First-principles data

r2SCAN gives yttrium palladium boride (Y₂Pd₆B) [R3̄m] a (ρλ)_max (worst transport axis) of 27.0 ×10⁻¹⁶ Ω m².

HSE06 gives thallium strontium holmium chloride (TlSrHoCl₆) [P3̄1c] (remark: 4f levels left out) a calculated direct gap Eg^dir of 5.45 eV, a calculated band gap including spin-orbit coupling of 5.14 eV and a calculated lowest direct energy gap with spin–orbit effects of 5.14 eV.

r2SCAN predicts that YbNiCu₄ intermetallic [F4̄3m] has a CIELAB lightness L* of 87, a CIE a* of -5, a CIE b* of 15 and a C*ab of 15.

r2SCAN gives lanthanum magnesium rhodium boride (La₂Mg₂Rh₄B) [I4/mmm] a shortest Rh–B distance of 2.11 Å, a shortest Mg–B distance of 2.49 Å and a shortest La–Rh distance of 3.01 Å.

r2SCAN gives cesium manganese arsenide (CsMn₄As₃) [P4/mmm] an in-plane (ab) hole effective mass of 0.65 m_0 and an effective hole mass along the crystallographic c axis of 48 m_0.

r2SCAN gives La12Co6Ga [Im-3] an average net Bader charge per La atom of 0.85 e, an average net Bader charge per Co atom of -1.31 e and an average net Bader charge per Ga atom of -1.74 e.

r2SCAN + SOC gives C₁₆H₁₇N₃O₂ [P1̄] a r2SCAN band gap with spin-orbit coupling of 4.08 eV.

r2SCAN predicts that Ta₃In intermetallic [P4/mmm] has a DOS at the Fermi level (SOC included) of 0.53 per eV per atom.

r2SCAN+U gives Ba4Y2Cu5PdO14 [Fmmm] an atomic volume of 13.5 Å³ per atom.

r2SCAN shifted to the HSE06 gap predicts that Rb₂Bi₂(SeO₃)₃F₂ [Cm] has a refractive index at 589 nm in a direction 37° from the a axis of 1.89, an index of refraction at 589 nm for light polarized 40° from the c-axis of 1.96 and an index of refraction along b at a wavelength of 589 nm of 1.99.

r2SCAN+rVV10 predicts that sodium lithium thorium telluride (Na₃LiTh₂Te₆) [C2/m] has an effective mass of electrons at an angle of 4° to [101] of 0.55 m_0, an electron effective mass along the b axis of 0.60 m_0 and an effective mass of electrons at an angle of 3° to [101̄] of 1.4 m_0.

HSE06 predicts that PaGeSe₃ [Pmc2₁] has a calculated direct gap Eg^dir of 0.59 eV.